First-principles data

Cu$_2$S$_3$Zr in C2/m, #12 was studied in PBEsol, where its bulk modulus K equals 61 GPa.
Ca2In3Sn in Cm was studied in PET-OMAD-S (machine-learned potential), where its bulk modulus K equals 40 GPa.
Al$_2$CoNi$_2$Rh$_3$ in Fmmm, #69 was studied in r2SCAN (remark: doubtful), where its bulk modulus K equals 209 GPa.
Within PET-OMat-S+D3(BJ) (machine-learned potential), H$_6$HgRuSr in R3m, #160 is found to have a bulk modulus K of 44 GPa.
NbRu5Al4 in P4/mmm was studied in PET-OMat-S (machine-learned potential), where its bulk modulus K equals 200 GPa.
Within PET-OMAD-S (machine-learned potential), AuTa in P4/nmm, #129 is found to have a bulk modulus K of 189 GPa.
Si2SeS3 in C2 was studied in PET-OMAD-S (machine-learned potential), where its bulk modulus K equals 26 GPa.
Within PBEsol, Ru2Si in Fm-3m is found to have a bulk modulus K of 239 GPa.